Simulation summary

compound; symmetry; case; functional; remark; result; lab value
K2Cd3SiP4; P-3m1, no. 164; -; DFT-r2SCAN; -; total magnetic moment per atom 0.00 Bohr magnetons per atom; -
Zr3ZnC; Pm-3m, no. 221; -; DFT-r2SCAN; -; volume 18.3 Å³/atom; -
Sc2SbP; R-3m, no. 166; -; DFT-r2SCAN; -; formation energy from the elements -1.37 eV/atom; -
Cd4GeSe6; Cc, no. 9; -; r2SCAN+rVV10; -; "calculated density 5.69 g/cc; energy relative to the most stable decomposition products 1 meV/atom; E_coh per atom 2.94 eV/atom"; density = 5.75 g/cm³ (monoclinic, calculated from X-ray cell)
MgBeSi2P4; I-4, no. 82; bismuth incorporated on the silicon sublattice; r2SCAN, against HSE06's band edges; -; "donor level below the CBM 0.84 eV; acceptor CTL w.r.t. VBM 1.73 eV; deepest defect transition level, from the nearer of the VBM and CBM 0.84 eV; defect emission peak energy 0.98 eV; classical capture barrier height in the configuration coordinate diagram 1.53 eV"; -
TmMoO4; C2/c, no. 15; -; DFT-HSE06; -; "HSE06 bulk modulus 171 GPa; shear modulus (HSE06) 80 GPa; Young's modulus E from the HSE06 hybrid functional 208 GPa"; -
Cd2Zn3S5; C2; -; r2SCAN+rVV10; -; formation energy from the elements -0.89 eV/atom; -
Ti3SiN; Cmcm, no. 63; (130) facet; DFT-r2SCAN; on (130), next to Ti; "activation barrier E_a for H2(ads) dissociation calculated with the r2SCAN functional 0.06 eV; r2SCAN transition-state energy for H2 dissociation -0.48 eV"; -
HgC3N2H6Cl2; Fddd, no. 70; -; DFT-HSE06; -; "calculated direct gap E_g^dir 3.78 eV; calculated energy gap including spin-orbit interaction 3.73 eV"; -
Fe3Si2; R-3m, no. 166; -; DFT-r2SCAN; -; volume 12.7 Å³/atom; -
K2In7Bi; P4mm; -; HSE06 with spin-orbit coupling; -; HSE06 band gap reduction due to spin-orbit coupling 0.00 eV; -
Fe6CoGe; R-3m, no. 166; -; DFT-r2SCAN; -; formation energy from the elements -0.08 eV/atom; -
CsHg(NO3)Cl2; P63/mmc, no. 194; -; r2SCAN+rVV10, averaged at 300 K; or more; ⟨m_h*⟩ 50.00 m₀; -
MnCoAl; I4mm, no. 107; -; DFT-r2SCAN; -; K_0 151 GPa; -
Hg4CdTe4Se; I-4, no. 82; -; r2SCAN+rVV10; -; "degree of elongation of the equilibrium particle shape 1.153; flatness of the equilibrium crystal shape 1; dominant facet family's share of the equilibrium crystal shape (ECS) area 55 %; average surface energy γ_avg of the Wulff particle 0.28 J m⁻²; energy of formation of a 5 nm nanocrystal -0.163 eV/atom; Wulff crystal sphericity 0.92"; -
Ti3NbIn2N2; P3m1; (0001) surface; the study of adsorption in HSE06 (starting from r2SCAN's structures); -; H adsorption energy (HSE06) -1.26 eV; -